Bi2 In1 P1 Se3 (R3m, no. 160) by HSE06 -> computed least direct gap 1.22 eV
Lu-Y-In compound Lu3Y7In6 (P-62m, no. 189) by r2SCAN -> largest atomic moment 0.10 μB, magnetisation 0.02 T, size of the spin polarisation at Fermi level 12 %, lead of parallel spins over the best other order 8 meV per magnetic atom
As1 Br2 Ga3 Te2 (P3m1, no. 156) by r2SCAN+rVV10 -> electrons' least distance to the next band, among the states near their edge 0.27 eV, holes' least distance to the next band, among the states near their edge 0.00 eV, mean electron mass within the layers 0.12 mₑ
Cu6WSiSe8 (F-43m) by r2SCAN -> volume 21.3 Å³ per atom
B1 F4 H3 Zn2 (Cm, no. 8) by the Bethe-Salpeter equation (on r2SCAN's bands) -> binding energy of the lowest singlet exciton by the Bethe-Salpeter equation 1.477 eV, height of the first bright exciton above the lowest singlet 0.000 meV, separation of the lowest singlet from the first that isn't dark 0.000 meV, total oscillator strength of the first bright exciton 6.29 per nm³, best-polarised oscillator strength of the first bright exciton 18.9 per nm³, height of the lowest singlet exciton above the lowest triplet 390.8 meV
lanthanum nickel iridium hydride LaNiIrH2 (P-6m2, no. 187) by r2SCAN -> largest atomic moment 0.76 μB, magnetisation 0.00 T, size of the spin polarisation at Fermi level 0.0 %, lead of parallel spins over the best other order -32 meV per magnetic atom
I2 Pt1 Rh1 Se2 (P2/m, no. 10) by r2SCAN+rVV10, averaged at 300 K -> mean hole mass 1.36 mₑ
ScZn2Ga3 (P-3m1) by r2SCAN -> width of the hyperbolic range of photon energy 0.00 eV, chroma C* 1, lightness L* 89, redness a* 0.00, yellowness b* 1, least plasma energy over polarisations 4.01 eV
potassium sodium iridium fluoride K2NaIrF6 (Fm-3m, no. 225) by HSE06 -> computed least direct gap 4.68 eV
Br4 Te1 W1 (I4, no. 79) by r2SCAN+D4 -> magnetic moment 0.00 μB per atom
Bi1 F6 O1 Ta1 (Pnma, no. 62) by HSE06, on the structure from r2SCAN -> electronic permittivity in HSE06 2.94
lithium beryllium fluoride LiBeF3 (P-421c, no. 114) by HSE06, on the structure from r2SCAN+rVV10, of the electrons alone, at long wavelengths -> refractive index in HSE06 1.257, birefringence in HSE06 0.015; vs expt.: LiBeF3 (phase not stated): refractive index 1.35
As2 Lu3 Te1 (P63/mmc, no. 194) by r2SCAN -> resistivity at 300 K of a square wire 8 nm wide in r2SCAN 30.4 μΩ cm
SrCu3Te3 (R3m), element: Cu by r2SCAN, with a core hole -> mean Cu 2p3/2 binding energy with a core hole 932.26 eV, range of the Cu 2p3/2 binding energies over the sites 0.30 eV
BiSeCl (Pnma) by r2SCAN, of the electrons alone, at long wavelengths -> birefringence 0.474, refractive index 2.833
Hf1 O1 Si1 (P4/nmm, no. 129) by a learned potential, on a structure that the potential relaxed and DFT didn't -> volume by a learned potential, on a structure that it relaxed and DFT didn't 14.60 Å³ per atom, formation energy by a learned potential, on a structure that it relaxed and DFT didn't -1.974 eV per atom, energy above rivals by a learned potential, on a structure that it relaxed and DFT didn't 270 meV per atom